Relaxed structures from a DFT study of interstitial Li at the Ga core of the 30° Shockley partial in GaP (F-43m)

They can include metastable forms and reference structures, such as a clean host or a free molecule. Learned potentials proposed many of the starting structures, and made any amorphous part.

The defect in the perfect supercell (Ga288LiP288, charge -1), relaxed in r2SCAN:
577
Lattice="20.0321 -18.8864 0 20.0321 18.8864 0 0 0 15.4207" pbc="T T T"
Ga 22.256 -15.741 0
P 22.253 -13.38 0.001
Ga 17.806 -12.588 -0.001
Ga 24.479 -12.599 0.003
P 17.805 -10.228 0.001
P 24.472 -10.238 0.004
Ga 26.698 -9.476 0.005
Ga 13.353 -9.442 -0.001
Ga 20.03 -9.443 0.002
P 13.353 -7.082 0
P 20.028 -7.082 0.004
P 26.63 -7.11 0.005
Ga 15.579 -6.295 0.002
Ga 22.25 -6.293 0.004
Ga 28.802 -6.342 0.003
Li 31.158 -5.507 -0.001
P 8.903 -3.934 -0.001
P 15.58 -3.935 0.002
P 22.255 -3.934 0.004
P 28.941 -3.94 0
Ga 11.129 -3.149 0.001
Ga 17.805 -3.148 0.003
Ga 24.477 -3.145 0.003
P 4.451 -0.786 -0.002
P 11.129 -0.787 0.002
P 17.806 -0.788 0.003
P 24.481 -0.786 0.001
Ga 6.678 -0.001 0
Ga 13.355 -0.002 0.003
Ga 20.031 0 0.002
P 6.677 2.361 0.002
P 13.356 2.359 0.003
P 20.032 2.36 0.001
Ga 8.903 3.144 0.003
Ga 15.582 3.144 0.003
Ga 22.257 3.148 0
P 8.903 5.507 0.004
P 15.583 5.505 0.003
P 22.258 5.508 -0.001
Ga 11.13 6.284 0.004
Ga 17.809 6.292 0
P 11.13 8.649 0.003
P 17.809 8.654 -0.001
Ga 13.351 9.433 0.002
P 13.348 11.808 0
Ga 18.918 -15.738 1.926
P 18.917 -13.378 1.927
P 25.596 -13.378 1.931
Ga 14.466 -12.588 1.925
Ga 21.142 -12.592 1.929
P 14.466 -10.228 1.927
P 21.141 -10.231 1.931
P 27.822 -10.231 1.934
Ga 10.014 -9.442 1.925
Ga 16.691 -9.442 1.928
Ga 23.365 -9.446 1.935
P 10.015 -7.081 1.926
P 16.691 -7.082 1.93
P 23.355 -7.084 1.936
P 30.051 -7.078 1.923
Ga 12.241 -6.295 1.927
Ga 18.916 -6.295 1.931
P 5.564 -3.934 1.925
P 12.241 -3.934 1.929
P 18.918 -3.935 1.931
P 25.594 -3.933 1.929
P 32.269 -3.942 1.918
Ga 7.79 -3.148 1.926
Ga 14.467 -3.148 1.93
Ga 21.142 -3.147 1.932
Ga 27.819 -3.148 1.938
Ga 34.51 -3.147 1.919
P 1.113 -0.787 1.925
P 7.79 -0.787 1.928
P 14.468 -0.787 1.931
P 21.144 -0.787 1.93
P 27.818 -0.788 1.924
P 34.498 -0.787 1.925
Ga 3.339 0 1.926
Ga 10.016 -0.002 1.929
Ga 16.694 -0.002 1.931
Ga 23.368 0.001 1.929
Ga 30.032 0.021 1.947
Ga 36.728 0.001 1.924
P 3.338 2.361 1.928
P 10.016 2.36 1.931
P 16.695 2.359 1.93
P 23.37 2.361 1.927
P 30.044 2.374 1.928
P 36.724 2.361 1.924
Ga 5.564 3.146 1.929
Ga 12.243 3.143 1.931
Ga 18.92 3.146 1.929
Ga 25.594 3.149 1.926
Ga 32.273 3.153 1.926
P 12.244 5.506 1.932
P 18.921 5.507 1.928
P 25.596 5.509 1.925
P 32.272 5.512 1.925
Ga 7.791 6.29 1.932
Ga 14.471 6.288 1.929
Ga 21.146 6.295 1.926
Ga 27.82 6.298 1.924
P 14.471 8.653 1.927
P 21.146 8.655 1.925
P 27.821 8.658 1.924
Ga 10.019 9.432 1.926
Ga 16.699 9.438 1.927
Ga 23.372 9.443 1.924
P 16.696 11.8 1.923
P 23.372 11.804 1.924
Ga 18.925 12.59 1.923
Ga 25.597 12.592 1.924
P 18.921 14.951 1.924
Ga 21.148 15.739 1.924
Ga 25.57 -6.29 1.955
Ga 32.34 -6.345 2.038
Ga 17.809 15.741 3.85
P 20.031 -16.525 3.853
Ga 22.258 -15.739 3.855
P 15.579 -13.377 3.853
P 22.256 -13.378 3.857
Ga 17.804 -12.59 3.855
Ga 24.482 -12.593 3.858
P 11.127 -10.228 3.853
P 17.804 -10.23 3.856
P 24.482 -10.231 3.86
Ga 13.353 -9.442 3.854
Ga 20.029 -9.443 3.859
Ga 26.705 -9.447 3.862
P 13.353 -7.082 3.855
P 20.026 -7.083 3.86
P 26.709 -7.085 3.86
Ga 8.903 -6.295 3.853
Ga 15.579 -6.295 3.857
Ga 22.248 -6.295 3.864
Ga 28.929 -6.289 3.863
P 8.903 -3.934 3.854
P 15.58 -3.935 3.858
P 22.256 -3.934 3.859
P 28.931 -3.933 3.861
P 35.611 -3.934 3.852
Ga 4.452 -3.148 3.853
Ga 11.129 -3.148 3.856
Ga 17.805 -3.148 3.858
Ga 24.479 -3.145 3.86
Ga 31.151 -3.146 3.858
P 4.451 -0.787 3.854
P 11.129 -0.787 3.857
P 17.806 -0.788 3.858
P 24.481 -0.786 3.856
P 31.161 -0.788 3.852
P 37.838 -0.786 3.852
Ga 0.001 0.001 3.852
Ga 6.677 -0.001 3.855
Ga 13.355 -0.002 3.858
Ga 20.031 0 3.858
Ga 26.704 0.001 3.856
Ga 33.387 0.003 3.853
P 6.677 2.36 3.857
P 13.356 2.359 3.859
P 20.032 2.36 3.856
P 26.708 2.361 3.853
P 33.386 2.362 3.852
Ga 8.903 3.144 3.858
Ga 15.582 3.144 3.857
Ga 22.257 3.148 3.855
Ga 35.612 3.149 3.852
Ga 28.93 3.156 3.856
P 8.903 5.506 3.86
P 15.583 5.506 3.857
P 22.258 5.508 3.854
P 28.932 5.514 3.853
Ga 11.128 6.29 3.858
Ga 17.808 6.292 3.856
Ga 24.483 6.296 3.852
Ga 31.159 6.298 3.853
P 11.127 8.655 3.859
P 17.809 8.654 3.854
P 24.484 8.657 3.851
Ga 13.361 9.408 3.863
Ga 20.035 9.442 3.853
Ga 26.709 9.445 3.852
P 13.395 11.774 3.918
P 20.034 11.803 3.851
P 26.709 11.805 3.852
Ga 15.613 12.595 3.859
Ga 22.26 12.591 3.851
P 22.258 14.952 3.852
Ga 18.919 -15.738 5.781
P 18.918 -13.377 5.782
P 25.596 -13.379 5.786
Ga 14.465 -12.59 5.78
Ga 21.143 -12.591 5.784
P 14.466 -10.229 5.782
P 21.143 -10.23 5.785
P 27.821 -10.232 5.787
Ga 10.014 -9.442 5.78
Ga 16.691 -9.443 5.784
Ga 23.368 -9.443 5.787
P 10.015 -7.081 5.781
P 16.69 -7.082 5.785
P 23.369 -7.082 5.787
P 30.046 -7.086 5.784
Ga 12.24 -6.295 5.782
Ga 18.915 -6.295 5.788
Ga 25.593 -6.295 5.789
Ga 32.266 -6.292 5.805
P 5.564 -3.934 5.78
P 12.241 -3.934 5.784
P 18.918 -3.935 5.786
P 25.593 -3.935 5.786
P 32.274 -3.934 5.779
Ga 7.79 -3.148 5.782
Ga 14.467 -3.148 5.785
Ga 21.142 -3.147 5.786
Ga 27.815 -3.144 5.789
Ga 34.501 -3.145 5.781
P 1.113 -0.786 5.78
P 7.79 -0.787 5.783
P 14.467 -0.787 5.786
P 21.144 -0.787 5.785
P 27.82 -0.785 5.782
P 34.499 -0.786 5.779
Ga 3.339 0 5.781
Ga 10.016 -0.002 5.785
Ga 16.694 -0.002 5.785
Ga 23.368 0.001 5.785
Ga 30.044 0.002 5.782
Ga 36.726 0.001 5.779
P 3.338 2.361 5.783
P 10.016 2.36 5.786
P 16.695 2.358 5.785
P 23.369 2.361 5.782
P 30.046 2.362 5.779
P 36.724 2.361 5.779
Ga 5.564 3.146 5.784
Ga 12.242 3.145 5.786
Ga 18.92 3.146 5.784
Ga 25.594 3.149 5.781
Ga 32.272 3.15 5.779
P 12.243 5.507 5.786
P 18.921 5.507 5.783
P 25.595 5.509 5.78
P 32.272 5.51 5.779
Ga 7.789 6.292 5.787
Ga 14.472 6.283 5.788
Ga 21.146 6.294 5.781
Ga 27.819 6.299 5.78
P 14.475 8.644 5.791
P 21.147 8.655 5.78
P 27.821 8.659 5.78
Ga 10.014 9.438 5.788
Ga 16.7 9.438 5.783
Ga 23.372 9.443 5.779
P 16.706 11.8 5.787
P 23.372 11.804 5.778
Ga 18.93 12.591 5.782
Ga 25.597 12.592 5.779
P 18.919 14.952 5.778
Ga 21.146 15.739 5.779
P 20.031 -16.525 7.708
Ga 22.258 -15.739 7.71
P 15.579 -13.377 7.708
P 22.257 -13.378 7.712
Ga 17.805 -12.59 7.71
Ga 24.482 -12.592 7.713
P 11.127 -10.229 7.708
P 17.805 -10.229 7.711
P 24.482 -10.23 7.714
Ga 13.353 -9.442 7.709
Ga 20.03 -9.443 7.713
Ga 26.707 -9.445 7.714
P 13.352 -7.082 7.71
P 20.031 -7.082 7.714
P 26.707 -7.084 7.714
Ga 8.902 -6.295 7.708
Ga 15.578 -6.295 7.712
Ga 22.256 -6.295 7.714
Ga 28.928 -6.294 7.712
P 8.903 -3.934 7.71
P 15.58 -3.935 7.713
P 22.256 -3.935 7.714
P 28.934 -3.935 7.711
P 35.614 -3.934 7.706
Ga 4.452 -3.147 7.707
Ga 11.128 -3.148 7.711
Ga 17.805 -3.148 7.714
Ga 24.479 -3.146 7.713
Ga 31.157 -3.143 7.707
P 4.451 -0.786 7.709
P 11.129 -0.787 7.712
P 17.806 -0.787 7.714
P 24.482 -0.786 7.711
P 31.16 -0.785 7.707
P 37.838 -0.786 7.706
Ga 0.001 0.001 7.707
Ga 6.678 -0.001 7.71
Ga 13.354 -0.002 7.713
Ga 20.031 0 7.713
Ga 26.705 0.003 7.709
Ga 33.386 0.003 7.706
P 6.677 2.361 7.712
P 13.355 2.36 7.714
P 20.032 2.36 7.712
P 26.708 2.362 7.708
P 33.386 2.362 7.706
Ga 8.903 3.145 7.713
Ga 15.583 3.14 7.713
Ga 22.257 3.148 7.71
Ga 28.933 3.15 7.707
Ga 35.612 3.149 7.707
P 8.903 5.507 7.714
P 15.585 5.5 7.713
P 22.258 5.508 7.709
P 28.933 5.51 7.706
Ga 11.129 6.291 7.714
Ga 17.81 6.291 7.711
Ga 24.483 6.296 7.707
Ga 31.159 6.297 7.707
P 11.129 8.654 7.714
P 17.811 8.653 7.709
P 24.483 8.657 7.707
Ga 13.355 9.435 7.712
Ga 20.037 9.441 7.708
Ga 26.708 9.446 7.707
P 13.362 11.798 7.71
P 20.041 11.803 7.707
P 26.709 11.806 7.707
Ga 15.587 12.593 7.707
Ga 22.264 12.591 7.706
P 22.258 14.952 7.706
Ga 17.809 15.74 7.706
Ga 18.919 -15.737 9.636
P 18.918 -13.377 9.637
P 25.596 -13.378 9.64
Ga 14.466 -12.59 9.635
Ga 21.144 -12.591 9.639
P 14.466 -10.229 9.637
P 21.144 -10.23 9.64
P 27.822 -10.232 9.642
Ga 10.014 -9.442 9.635
Ga 16.691 -9.442 9.638
Ga 23.368 -9.443 9.64
P 10.015 -7.081 9.636
P 16.691 -7.082 9.639
P 23.37 -7.082 9.642
P 30.047 -7.085 9.64
Ga 12.24 -6.295 9.638
Ga 18.915 -6.295 9.639
Ga 25.594 -6.294 9.64
Ga 32.266 -6.29 9.615
P 5.564 -3.934 9.636
P 12.241 -3.934 9.639
P 18.918 -3.935 9.641
P 25.594 -3.934 9.64
P 32.275 -3.933 9.636
Ga 7.79 -3.148 9.637
Ga 14.467 -3.148 9.64
Ga 21.143 -3.147 9.641
Ga 27.815 -3.144 9.632
Ga 34.502 -3.145 9.632
P 1.113 -0.786 9.635
P 7.79 -0.787 9.638
P 14.468 -0.787 9.641
P 21.144 -0.787 9.64
P 27.82 -0.785 9.636
P 34.5 -0.786 9.633
Ga 3.339 0 9.636
Ga 10.016 -0.002 9.64
Ga 16.694 -0.002 9.642
Ga 23.368 0.001 9.638
Ga 30.045 0.002 9.632
Ga 36.727 0.002 9.633
P 3.338 2.361 9.638
P 10.016 2.36 9.641
P 16.695 2.358 9.642
P 23.37 2.361 9.637
P 30.047 2.362 9.634
P 36.725 2.362 9.634
Ga 5.564 3.147 9.639
Ga 12.242 3.145 9.641
Ga 18.92 3.146 9.64
Ga 25.594 3.149 9.635
Ga 32.272 3.15 9.633
P 12.243 5.507 9.642
P 18.921 5.507 9.639
P 25.596 5.509 9.635
P 32.272 5.51 9.634
Ga 7.79 6.292 9.641
Ga 14.472 6.284 9.638
Ga 21.146 6.295 9.637
Ga 27.82 6.299 9.632
P 14.476 8.645 9.632
P 21.147 8.655 9.636
P 27.821 8.659 9.634
Ga 10.015 9.439 9.639
Ga 16.701 9.438 9.636
Ga 23.372 9.443 9.634
P 16.707 11.801 9.628
P 23.373 11.804 9.635
Ga 18.931 12.591 9.632
Ga 25.597 12.592 9.635
P 18.921 14.952 9.633
Ga 21.147 15.739 9.634
P 13.397 11.775 11.502
P 20.032 -16.525 11.563
Ga 22.258 -15.739 11.565
P 15.579 -13.377 11.563
P 22.257 -13.378 11.567
Ga 17.805 -12.59 11.564
Ga 24.483 -12.593 11.567
P 11.127 -10.228 11.562
P 17.804 -10.23 11.566
P 24.482 -10.231 11.569
Ga 13.353 -9.442 11.564
Ga 20.029 -9.443 11.567
Ga 26.706 -9.446 11.567
P 13.353 -7.081 11.565
P 20.027 -7.083 11.567
P 26.71 -7.084 11.569
Ga 8.903 -6.295 11.564
Ga 15.579 -6.295 11.567
Ga 22.249 -6.294 11.564
Ga 28.93 -6.288 11.561
P 8.903 -3.934 11.565
P 15.58 -3.934 11.568
P 22.257 -3.934 11.569
P 28.931 -3.932 11.561
P 35.614 -3.933 11.561
Ga 4.452 -3.147 11.563
Ga 11.128 -3.148 11.566
Ga 17.805 -3.148 11.569
Ga 24.48 -3.144 11.566
Ga 31.152 -3.146 11.557
P 4.451 -0.786 11.564
P 11.129 -0.787 11.567
P 17.806 -0.788 11.569
P 24.481 -0.786 11.566
P 31.162 -0.786 11.561
P 37.839 -0.786 11.56
Ga 0.002 0.001 11.562
Ga 6.678 -0.001 11.566
Ga 13.355 -0.002 11.568
Ga 20.031 0 11.568
Ga 26.704 0.002 11.561
Ga 33.387 0.004 11.558
P 6.677 2.361 11.567
P 13.356 2.36 11.569
P 20.032 2.36 11.567
P 26.708 2.362 11.563
P 33.386 2.363 11.56
Ga 8.903 3.144 11.568
Ga 15.582 3.144 11.569
Ga 22.257 3.148 11.565
Ga 35.613 3.15 11.561
Ga 28.93 3.157 11.556
P 8.903 5.507 11.568
P 15.582 5.507 11.569
P 22.258 5.508 11.564
P 28.932 5.514 11.56
Ga 11.129 6.29 11.569
Ga 17.809 6.292 11.566
Ga 24.483 6.296 11.562
Ga 31.159 6.299 11.561
P 11.128 8.656 11.569
P 17.81 8.654 11.565
P 24.484 8.657 11.562
Ga 13.362 9.409 11.559
Ga 20.036 9.443 11.563
Ga 26.709 9.445 11.562
P 20.034 11.804 11.563
P 26.709 11.805 11.563
Ga 15.615 12.597 11.555
Ga 22.26 12.591 11.562
P 22.259 14.952 11.562
Ga 17.811 15.742 11.561
Ga 32.34 -6.343 13.38
Ga 18.919 -15.739 13.491
P 18.917 -13.378 13.492
P 25.596 -13.377 13.496
Ga 14.467 -12.588 13.49
Ga 21.142 -12.592 13.494
P 14.466 -10.228 13.492
P 21.141 -10.231 13.495
P 27.823 -10.229 13.495
Ga 10.015 -9.442 13.49
Ga 16.692 -9.442 13.493
Ga 23.366 -9.446 13.494
P 10.015 -7.081 13.492
P 16.691 -7.082 13.495
P 23.356 -7.084 13.494
P 30.052 -7.077 13.503
Ga 12.241 -6.295 13.493
Ga 18.916 -6.295 13.496
Ga 25.571 -6.29 13.475
P 5.564 -3.934 13.491
P 12.241 -3.934 13.494
P 18.918 -3.935 13.497
P 25.595 -3.932 13.497
P 32.27 -3.941 13.498
Ga 7.79 -3.148 13.492
Ga 14.467 -3.148 13.495
Ga 21.142 -3.147 13.496
Ga 27.819 -3.147 13.484
Ga 34.51 -3.148 13.492
P 1.113 -0.786 13.49
P 7.79 -0.787 13.493
P 14.468 -0.788 13.496
P 21.144 -0.787 13.495
P 27.819 -0.787 13.492
P 34.498 -0.788 13.486
Ga 3.339 0 13.491
Ga 10.016 -0.002 13.495
Ga 16.694 -0.002 13.496
Ga 23.368 0.001 13.493
Ga 30.032 0.022 13.466
Ga 36.728 0 13.488
P 3.338 2.362 13.493
P 10.016 2.36 13.496
P 16.695 2.359 13.496
P 23.37 2.361 13.493
P 30.044 2.375 13.485
P 36.724 2.361 13.489
Ga 5.565 3.147 13.494
Ga 12.243 3.144 13.496
Ga 18.92 3.146 13.495
Ga 25.594 3.149 13.49
Ga 32.274 3.153 13.486
P 12.243 5.506 13.496
P 18.921 5.507 13.493
P 25.596 5.51 13.49
P 32.272 5.512 13.489
Ga 7.792 6.292 13.496
Ga 14.47 6.29 13.497
Ga 21.146 6.295 13.492
Ga 27.82 6.298 13.489
P 14.472 8.655 13.497
P 21.146 8.656 13.491
P 27.821 8.658 13.49
Ga 10.019 9.434 13.501
Ga 16.7 9.438 13.492
Ga 23.372 9.443 13.49
P 16.696 11.801 13.493
P 23.372 11.804 13.49
Ga 18.925 12.591 13.491
Ga 25.597 12.592 13.49
P 18.921 14.952 13.488
Ga 21.148 15.739 13.489
P 20.03 -16.526 15.419
P 15.581 -13.373 15.418
P 11.128 -10.229 15.418
Ga 8.903 -6.295 15.419
P 35.619 -3.934 15.417
Ga 4.452 -3.148 15.418
Ga 31.159 -3.008 15.419
P 37.838 -0.786 15.416
P 31.159 -0.703 15.416
Ga 0.001 0 15.417
Ga 26.703 0.004 15.419
Ga 33.413 0.021 15.416
P 26.707 2.362 15.418
P 33.39 2.374 15.416
Ga 28.93 3.154 15.417
Ga 35.617 3.155 15.417
P 28.933 5.512 15.417
Ga 24.483 6.296 15.418
Ga 31.159 6.298 15.417
P 24.483 8.657 15.417
Ga 20.035 9.442 15.418
Ga 26.709 9.445 15.417
P 20.035 11.803 15.417
P 26.709 11.805 15.418
Ga 15.589 12.596 15.418
Ga 22.261 12.591 15.417
P 22.258 14.952 15.417
Ga 17.816 15.741 15.416
